Compound	System	Functional	Remark	Result
bare Ru(0001)	tetrakis(dimethylamido)hafnium adsorbed on a full inhibitor layer of diethyl sulfide (bound by Et2S → C2H5S* + C2H5*; 2.5 per nm²), 1.57 nm² cell	transition-state theory on r²SCAN+rVV10	not checked against measurements; with estimated vibrations	Arrhenius activation energy of molecular desorption (250 °C) 0.78 eV; log10 of the prefactor of molecular desorption in s⁻¹ (250 °C) 19.1; log10 of the rate constant of molecular desorption in s⁻¹ (150 °C) 9.8; log10 of the rate constant of molecular desorption in s⁻¹ (250 °C) 11.6; log10 of the rate constant of molecular desorption in s⁻¹ (350 °C) 12.8
a-SiO2 (4.1 OH/nm²)	MoO2Cl2 adsorbed on a full inhibitor layer of pivalic acid (bound by tBuCOOH + OH* → C5H9O2* + H2O; 2.8 per nm²), 1.45 nm² periodic slab model	transition-state theory on optB88-vdW//r²SCAN+rVV10	not checked against measurements; one patch of a glass that a learned potential made; the slab has a lower form; with estimated vibrations	Arrhenius activation energy of molecular desorption (400 °C) 0.72 eV; log10 of the rate constant of molecular desorption in s⁻¹ (250 °C) 10.7; log10 of the rate constant of molecular desorption in s⁻¹ (400 °C) 12.3
amorphous Si3N4 with 4.3×10¹⁴ cm⁻² NH2 and 4.3×10¹⁴ cm⁻² NH	Mo(CO)6 adsorbed on a full inhibitor layer of 1,2,4-triazole (bound by triazole + NH2* → C2H2N3* + NH3; 3.4 per nm²), 1.16 nm² periodic slab model	transition-state theory on rev-vdW-DF2//r²SCAN+rVV10	not checked against measurements; one patch of a glass that a learned potential made; the slab has a lower form; with estimated vibrations	Arrhenius activation energy of molecular desorption (250 °C) 0.42 eV; log10 of the rate constant of molecular desorption in s⁻¹ (150 °C) 11.4; log10 of the rate constant of molecular desorption in s⁻¹ (250 °C) 12.4; log10 of the rate constant of molecular desorption in s⁻¹ (350 °C) 13.0
bare W(110)	MoO2Cl2 adsorbed on a full inhibitor layer of (dimethylamino)trimethylsilane (bound by SiMe3(NMe2) → SiC5H14N* + ½ H2; 2.0 per nm²), less one molecule per cell,, 1.48 nm² cell	transition-state theory on optB88-vdW//r²SCAN+rVV10	not checked against measurements; the adsorbed precursor has a lower state, perhaps behind a barrier; with estimated vibrations	Arrhenius activation energy of molecular desorption (400 °C) 4.53 eV; log10 of the rate constant of molecular desorption in s⁻¹ (250 °C) -25.7; log10 of the rate constant of molecular desorption in s⁻¹ (400 °C) -15.9; log10 of the rate constant of molecular desorption in s⁻¹ (550 °C) -9.8
a-Al2O3 (7.2 OH/nm²)	MoCl5 adsorbed on a full inhibitor layer of hexanethiol (bound by HexSH + OH* → C6H13S* + H2O; 4.5 per nm²), less one molecule per cell,, 1.11 nm² periodic slab model	transition-state theory on r²SCAN+rVV10	not checked against measurements; one patch of a glass that a learned potential made; the slab has a lower form; with estimated vibrations	Arrhenius activation energy of molecular desorption (400 °C) 0.75 eV; log10 of the prefactor of molecular desorption in s⁻¹ (400 °C) 16.5; log10 of the rate constant of molecular desorption in s⁻¹ (250 °C) 9.3; log10 of the rate constant of molecular desorption in s⁻¹ (400 °C) 10.9; log10 of the rate constant of molecular desorption in s⁻¹ (550 °C) 11.9